GGA-PBEsol predicts that a (100)-oriented tetragonal NiPt4Fe4 surface [I4/mmm] (4.0 Å film) (remark: doubtful) has an electron spin polarization in an energy window around E_F of -57.23 %.